We ran PBEsol on the (110) surface of Mo5As4 (I4/m) (20.3 Å film) and found that its surface energy is 1.18 J/m2.
When the (010) surface of Ta3CN2 (Amm2) (9.0 Å film) is calculated with PBEsol, the surface energy is 3.85 J/m2.
We ran PBE on the (10-10) surface of MgZnSe2 (P63mc) (7.2 Å film) and found that its surface energy is 0.38 J/m2.
When the (11-20) surface of ZnSiN2 (R3m) (9.3 Å film) is calculated with MACE-MPA-0 (machine-learned potential), the surface energy is 0.94 J/m2.
We ran RPBE on an ordered In0.5Al0.5P0.5As0.5(11-20) slab (P3m1) (10.3 Å thick layer) (remark: doubtful: it includes the strain energy of another functional's geometry) and found that its surface energy is 0.40 J/m2.
When the (11-20) surface of CuPt-ordered InGaSb2 (R3m) (11.4 Å film) is calculated with LAK (remark: doubtful: it includes the strain energy of another functional's geometry), the surface energy is 0.45 J/m2.
When the (001) surface of AlTaO4 (C2/m) (12.4 Å film) is calculated with PBE, the surface energy is 0.73 J/m2.
When the (110) surface of SnGeTe2 (P4/mmm) (9.2 Å film) is calculated with PBEsol, the surface energy is 0.28 J/m2.
We ran WC on the (010) surface of Ru2PAs (Pmn21) (16.9 Å film) (remark: doubtful: it includes the strain energy of another functional's geometry) and found that its surface energy is 2.08 J/m2.
We ran PBEsol on a NaCl-type rubidium bromide(110) slab (14.5 Å thick layer) and found that its surface energy is 0.21 J/m2.
When an ordered Mg0.75Zn0.25O(110) slab (P4/mmm) (8.5 Å thick layer) is calculated with PBEsol, the surface energy is 0.94 J/m2.
We ran SevenNet-0 (machine-learned potential) on a L12 LaPd3(111) slab (Pm-3m) (7.2 Å thick layer) and found that its surface energy is 0.94 J/m2.
We ran MACE-MPA-0 (machine-learned potential) on the (100) surface of NaAlGe (P4/nmm) (6.3 Å film) and found that its surface energy is 0.62 J/m2.
When a Cu4OS(110) slab (P-43m) (9.6 Å thick layer) is calculated with LDA (remark: doubtful: it includes the strain energy of another functional's geometry), the surface energy is 0.54 J/m2.
We ran PBE on an ordered Ta0.5Nb0.5N(11-20) slab (P-6m2) (7.4 Å thick layer) and found that its surface energy is 2.95 J/m2.
When a TaNbC(11-20) slab (P3m1) (6.3 Å thick layer) is calculated with PET-OMat-S (machine-learned potential), the surface energy is 3.10 J/m2.
We ran WC on a beta-tin elemental silicon(110) slab (21.9 Å thick layer) (remark: doubtful: it includes the strain energy of another functional's geometry) and found that its surface energy is 1.29 J/m2. Experiment gives Si (Fd-3m) a surface energy of 1.81 J/m² (single crystal, (110) face, double cantilever beam).
We ran PBEsol on an ordered Ta0.25Nb0.75N(100) slab (Imm2) (7.4 Å thick layer) and found that its surface energy is 2.93 J/m2.
We ran PBEsol on a TiAu2(001) slab (I4/mmm) (8.5 Å thick layer) and found that its surface energy is 1.93 J/m2.
We ran PBEsol on an InGa2As2Sb(11-20) slab (P3m1) (6.4 Å thick layer) and found that its surface energy is 0.52 J/m2.
We ran PBEsol on a rutile molybdenum(IV) oxide(001) slab (4.7 Å thick layer) (remark: doubtful: the cells may differ in a second way, such as a distortion that only some of them made, so their differences needn't come from the stated change) and found that its surface energy is 1.48 J/m2.
We ran PBEsol on a wurtzite aluminium antimonide(10-10) slab (7.5 Å thick layer) and found that its surface energy is 0.54 J/m2.
We ran PET-MAD-S 1.6 (machine-learned potential) on an ordered Mg0.5Cd0.5S(11-20) slab (R-3m) (11.4 Å thick layer) and found that its surface energy is 0.89 J/m2.
When a Fe2CuNi(110) slab (P4/mmm) (7.1 Å thick layer) is calculated with PBE, the surface energy is 2.02 J/m2.
We ran PBEsol on an ordered Zr0.5Ti0.5O2(100) slab (I-4m2) (5.8 Å thick layer) and found that its surface energy is 0.80 J/m2.
We ran PET-OMAD-S (machine-learned potential) on a WC-type niobium(III) nitride(11-20) slab (P-6m2) (4.4 Å thick layer) and found that its surface energy is 2.85 J/m2.
We ran PET-OMat-S (machine-learned potential) on a double perovskite La2CoRuO6(010) slab (8.6 Å thick layer) and found that its surface energy is 1.06 J/m2.
When an ordered AlP0.6As0.4(11-20) slab (R3m) (3.9 Å thick layer) is calculated with MACE-MPA-0 (machine-learned potential), the surface energy is 0.68 J/m2.
We ran PBE on a TiRuNiAl(110) slab (P4mm) (6.4 Å thick layer) (remark: doubtful: it includes the strain energy of another functional's geometry) and found that its surface energy is 1.88 J/m2.
We ran PBE+D3 on an antifluorite dipotassium selenide(111) slab (17.2 Å thick layer) (remark: doubtful: it includes the strain energy of another functional's geometry) and found that its surface energy is 0.24 J/m2.
We ran PBEsol on a RhRu2(10-11) slab (P-3m1) (11.0 Å thick layer) (remark: doubtful: it includes the strain energy of another functional's geometry) and found that its surface energy is 3.24 J/m2.
We ran PBE on a (10-10)-oriented surface of ZrGe (zirconium monogermanide) (P63/mmc) (13.2 Å thick layer) and found that its surface energy is 1.14 J/m2.